Within SevenNet-0+D3(BJ) (machine-learned potential), C6H4BClF3AsO2 (C2/c) (remark: without LO-TO splitting) is found to have a highest optical phonon frequency at Γ of 3516 1/cm.